DFT results

crystal	space group	system	theory	remark	result	measured
PoHgSe2	C2/m, no. 12	two-dimensional crystal, 4-layer-thick film	HSE06+D3	-	computed VBM–CBM gap 1.07 eV	-
Ag2In2GeSe6	Cc, no. 9	V_{Ge}^× defect, 44-atom host supercell	r2SCAN	-	average outward breathing displacement of the defect's nearest neighbours -0.389 Å; largest displacement of a host atom 1.546 Å	-
BaPtAl6	P4/mmm	neutral Ba vacancy, 32-atom cell, from the pure elements	PBEsol	-	formation energy 3.23 eV	-
barium zirconate (BaZrO3)	Imma, no. 74	-	OFR2	-	computed largest eigenvalue gap in the neighborhood of the Fermi level 3.374 eV; computed energy gap between occupied and unoccupied states 3.374 eV	BaZrO3 (cubic perovskite, Pm-3m): band gap 5.33 eV
CdZnTe2	P3m1, no. 156	vanadium substitutional on zinc, site fraction 1/9	r2SCAN+rVV10	doubtful: the run may have ended in a false, metastable or unconverged electronic or spin state	energy of substitution 0.99 eV	-
rock-salt MgSe	Fm-3m	Ca substituting for Mg, 1 in 27	HSE06	-	unit-cell parameter a 5.485 Å; avg. dopant–NN distance (6 neighbors) 2.847 Å; change in cell volume per atom 1.058 %	-
HoRu2Ge2	I4/mmm, no. 139	-	HSE06	-	total magnetic moment per atom 0.82 μB/atom	-
lead hexafluorozirconate (PbZrF6)	-	(110)-oriented film, t ≈ 9 Å, outermost F atoms replaced with Br	PBEsol	-	EA 3.72 eV	-
AuGaSe2	P42/m	-	PBEsol	-	ΔHf -0.31 eV/atom	-
IrAl6Si2	P31m, no. 157	-	v2-sregTM	doubtful	DOS within ~0.4 eV of EF 0.263 states/eV per atom	-
kesterite-type copper zinc germanium sulfide	-	Pt_{Ge} defect, site fraction 1/4	AM05	doubtful: it includes the strain energy of another functional's geometry	energy of substitution 1.65 eV	-
VCrFeGa	F-43m, no. 216	Li_{Ga} defect, site fraction 1/8	r2SCAN	doubtful	DOS within ~0.4 eV of EF 0.697 states/eV per atom; degree of spin polarisation around EF -4.55 %; net spin magnetic moment per cell 25.09 μ_B; largest on-site spin moment 2.612 μ_B	-
Tl2SnF2Br2Cl2	C2/m	-	r2SCAN+rVV10	-	ΔHf -1.61 eV/atom	-
ScVSb	-	(001)-oriented film, with a thickness of about 13 Å, orientation given in the ordered crystal's own axes	PBEsol+DMFT	-	maximum dynamically screened moment of a d shell in the paramagnetic state 1.147 μ_B; maximum instantaneous local moment of a d shell 2.301 μ_B; effective mass enhancement 1.573	-
Pt8In2P	P4/mmm, no. 123	In_{i}^× defect, 33-atom host supercell	optB88-vdW	-	DOS within ~0.4 eV of EF 0.345 states/eV per atom	-
K2LiInAs2	Cmce, no. 64	-	HSE12s	-	computed VBM–CBM gap 1.36 eV	-
Ti2GaC	R3m	-	WC	-	DOS within ~0.4 eV of EF 0.418 states/eV per atom	-
monazite-type strontium selenate	-	Pb_{Sr} defect, site fraction 1/4	r2SCANh	-	computed largest eigenvalue gap in the neighborhood of the Fermi level 5.794 eV; computed energy gap between occupied and unoccupied states 5.794 eV	-
Ta5BGe3	P63/mcm, no. 193	V_{Ta}^× defect (17-fold site), 36-atom host supercell	r2SCAN+D3(BJ)	-	DOS within ~0.4 eV of EF 0.381 states/eV per atom	-
MgScRhPd	-	(110)-oriented film, t ≈ 11 Å, outermost Mg atoms replaced with Cd	r2SCAN	-	DOS within ~0.2 eV of EF 0.398 states/eV per atom	-
BaSr4O5	C2/m	-	rigid-ion Morse (force field)	-	Hill-averaged shear modulus GH 38.19 GPa; Young's modulus (Voigt–Reuss–Hill average) 97.12 GPa; νH 0.271; polycrystalline longitudinal sound velocity 4.786 km s⁻¹; transverse acoustic velocity vT in polycrystalline form 2.681 km s⁻¹; elastic Debye temperature θD 340.6 K	-
Rb2SeBr4	I4/mmm, no. 139	-	HSE06	-	unit-cell parameter a 7.779 Å; lattice constant c 9.238 Å	-
CaCu3S3	R-3, no. 148	V_{S}^× defect, relative to the pure elements, supercell of 28 atoms	PBEsol	-	formation energy 1.93 eV	-
Mg3Zn4S7	Cm	neutral S vacancy (site 7 of 7), 42-atom cell, from the pure elements	rev-vdW-DF2	doubtful: it includes the strain energy of another functional's geometry	formation energy 3.84 eV	-
Na2C2PN	Pmm2, no. 25	-	r2SCAN	-	volume 19.5 Å³/atom	-
SrAc2S2H4	I4/mmm, no. 139	S_{i}^× defect, 45-atom host supercell	r2SCAN0	-	computed largest eigenvalue gap in the neighborhood of the Fermi level 3.456 eV; computed energy gap between occupied and unoccupied states 3.456 eV	-
TiSn4S8Se2	C2/m, no. 12	-	TM	-	computed VBM–CBM gap 0.30 eV	-
Ta3B2	P4/mbm, no. 127	-	HISS	-	DOS within ~0.4 eV of EF 0.205 states/eV per atom	-
Gd2SCl4	C2/c	(001) surface, 10.3 Å film	r2SCAN	-	surface energy σ 0.62 J/m²	-
Y2IrSi2 (100)	P4/mbm, no. 127	film thickness 12.9 Å	optB88-vdW	-	DOS within ~0.2 eV of EF 0.645 states/eV per atom	-
Mg4Pt2GaGe	-	(11-20) film, about 11 Å thick (on the ordered crystal's own axes)	PBEsol	-	unit-cell parameter a 7.558 Å; unit-cell parameter b 8.507 Å; mean nearest-neighbour distance 2.624 Å; distance between the outermost atomic planes 9.084 Å	-
Ga5BN6	P-62m, no. 189	-	rev-vdW-DF2	-	incompressibility 95 GPa	-